First-principles data

[HSE06 on r²SCAN geometries] amorphous In-Ga-Zn-O (In:Ga:Zn = 3:2:1), O atom (bonded to 3 In at 2.10 to 2.23 Å), defect-free, quenched sample 6 (remark: such values missed their lab check; a learned potential made the glass): quadrupole coupling C_Q of ¹⁷O = 5.86 MHz